First-principles data

## Al1 Co4 Ga2 Ge1 (space group No. 47)
DFT (PBEsol) results
Poisson's ratio (Voigt–Reuss–Hill average): 0.321
longitudinal wave velocity of the polycrystalline aggregate: 5.924 km/s
speed of sound (shear waves, polycrystal): 3.043 km/s
Θ_D (elastic): 449.5 K